DFT results

CoxRh1−xAl (x = 0.5) (Pm-3m, no. 221), statistically disordered mixed crystal by r2SCAN → volume per atom 12.4 Å3/atom
chalcopyrite AgGaSe2, H interstitial defect by r2SCAN with HSE06 band edges → E(−/+) - E_VBM 1.23 eV, E_CBM - E(−/+) 0.17 eV
Ta5GeB2 (I4/mcm, no. 140), pair of B_Ge and Ge_B antisite defects, charge: 0 by r2SCAN → energy cost of swapping two nearby atoms 2.33 eV
CuAl3As2Se2 (P-4m2, no. 115), C-for-As substitution by HSE06 → E(−/0) - E_VBM 0.14 eV, E_CBM - E(−/0) 1.89 eV